First-principles data

We ran r2SCAN+rVV10 on the removal of one surface atom as RhF3(g) on F adsorbed on clean Rh(100), coverage 27.9 nm⁻² (1.15 nm^2 surface supercell) (remark: not checked against measurements; a rebuilt layer, which a real surface needn't reach; an upper bound; its electronic state is in doubt; r2SCAN+rVV10's magnetism here may be an artefact) and found that its E_removal (easiest site found, any ligands from the surface) is 4.29 eV. We ran HSE06//r2SCAN+rVV10 on the removal of one surface atom as H2O(g) on HBr/Cu₂O(111) (9.7 molecules nm⁻² adsorbed on the clean surface) (1.24 nm^2 surface supercell) (remark: not checked against measurements; a rebuilt layer, which a real surface needn't reach; an upper bound) and found that its E_removal (easiest site found, any ligands from the surface) is 0.61 eV. When the removal of one surface atom as NH3(g) on GaN(0001), with OH on three in four of the top Ga atoms and H2O on the rest, after adsorbing 5.7 HF per nm² (1.05 nm² cell) is calculated with r2SCAN+rVV10 (remark: not checked against measurements; a rebuilt layer, which a real surface needn't reach; an upper bound; the polar slab has an unscreened field; the starting surface has a lower form), the E_removal (easiest site found, any ligands from the surface) is 1.39 eV. When the removal of one surface atom as Au(g) on H adsorbed on clean Au(100), coverage 3.0 nm⁻² (1.34 nm^2 surface supercell) is calculated with r2SCAN+rVV10 (remark: not checked against measurements; an upper bound), the E_removal (easiest site found, any ligands from the surface) is 4.49 eV. We ran rev-vdW-DF2//r2SCAN+rVV10 on the removal of one surface atom as TiBr4(g) on initially bare anatase TiO₂(001) surface at an adsorbed HBr coverage of 7.0 nm⁻² (1.28 nm^2 surface supercell) (remark: not checked against measurements; a rebuilt layer, which a real surface needn't reach; an upper bound; the starting surface has a lower form) and found that its E_removal (easiest site found, any ligands from the surface) is 1.91 eV. We ran r2SCAN+rVV10 on the removal of one surface atom as GeCl2(g) on half-OH, half-H terminated Ge(100)-(2×1) surface (one of each per dimer, every OH on the same side of the row) with Cl in place of 2.3 OH per nm² (1.28 nm^2 surface supercell) (remark: not checked against measurements; an upper bound) and found that its E_removal (easiest site found, any ligands from the surface) is 3.84 eV. We ran HSE06//r2SCAN+rVV10 on the removal of one surface atom as AsBr3(g) on GaAs (110) surface, bare before adsorption, with 5.9 × 10¹⁴ Br atoms/cm² adsorbed (1.35 nm^2 surface supercell) (remark: not checked against measurements; a rebuilt layer, which a real surface needn't reach; an upper bound) and found that its E_removal (easiest site found, any ligands from the surface) is 3.46 eV. When the removal of one surface atom as SiCl(g) on 4H-SiC(0001̄):H (1 ML H on the top C layer) after substitution of 9.2 H nm⁻² by Cl (0.98 nm^2 surface supercell) is calculated with rev-vdW-DF2//r2SCAN+rVV10 (remark: not checked against measurements; a rebuilt layer, which a real surface needn't reach; an upper bound; on the hexagonally stacked one of this polytype's two terraces), the E_removal (easiest site found, any ligands from the surface) is 6.12 eV. We ran rev-vdW-DF2//r2SCAN+rVV10 on the removal of one surface atom as H2O(g) on (010) surface of α-MoO₃ with 1.5 HCl per nm² adsorbed on the clean surface (1.29 nm^2 surface supercell) (remark: not checked against measurements; an upper bound; the slab may be too thin) and found that its E_removal (easiest site found, any ligands from the surface) is 0.99 eV. When the removal of one surface atom as PF3(g) on InP (110) surface, bare before adsorption, with 20.4 × 10¹⁴ F atoms/cm² adsorbed (1.47 nm^2 surface supercell) is calculated with r2SCAN+rVV10 (remark: not checked against measurements; a rebuilt layer, which a real surface needn't reach; an upper bound), the E_removal (easiest site found, any ligands from the surface) is 0.49 eV. When the removal of one surface atom as Ag(g) on H adsorbed on clean Ag(111), coverage 4.6 nm⁻² (0.86 nm^2 surface supercell) is calculated with RPBE//r2SCAN+rVV10 (remark: not checked against measurements; an upper bound), the E_removal (easiest site found, any ligands from the surface) is 2.46 eV. We ran rev-vdW-DF2//r2SCAN+rVV10 on the removal of one surface atom as Ti(g) on TiSi₂(C54)(001), rearranged from the bare surface, at 11.5 adsorbed F per nm² (1.57 nm^2 surface supercell) (remark: not checked against measurements; a rebuilt layer, which a real surface needn't reach; an upper bound) and found that its E_removal (easiest site found, any ligands from the surface) is 7.44 eV. When the removal of one surface atom as ZrBr4(g) on ZrN (100) surface, bare before adsorption, with 14.3 × 10¹⁴ Br atoms/cm² adsorbed (0.84 nm^2 surface supercell) is calculated with r2SCAN+rVV10 (remark: not checked against measurements; a rebuilt layer, which a real surface needn't reach; an upper bound; its electronic state is in doubt), the E_removal (easiest site found, any ligands from the surface) is 6.25 eV. We ran rev-vdW-DF2//r2SCAN+rVV10 on the removal of one surface atom as H2O(g) on α-cristobalite SiO₂(101), reconstructed and bearing NH₂, with 0.6 HCl nm⁻² adsorbed (1.63 nm^2 surface supercell) (remark: not checked against measurements; an upper bound; the surface is metastable, as it has a lower form) and found that its E_removal (easiest site found, any ligands from the surface) is 4.18 eV. When the removal of one surface atom as CF2(g) on diamond(100)-(2×1) whose dimer atoms each carry one H, with 2.0 HF adsorbed per nm² (1.01 nm^2 surface supercell) is calculated with r2SCAN+rVV10 (remark: not checked against measurements; a rebuilt layer, which a real surface needn't reach; an upper bound), the E_removal (easiest site found, any ligands from the surface) is 5.72 eV. When the removal of one surface atom as TaO2(g) on initially bare c-TaN(100), with 5.2 N per nm² each exchanged for 2 O (0.77 nm^2 surface supercell) is calculated with rev-vdW-DF2//r2SCAN+rVV10 (remark: not checked against measurements; a rebuilt layer, which a real surface needn't reach; an upper bound; r2SCAN+rVV10's magnetism here may be an artefact; the slab may be too thin; the starting surface has a lower form), the E_removal (easiest site found, any ligands from the surface) is 9.06 eV.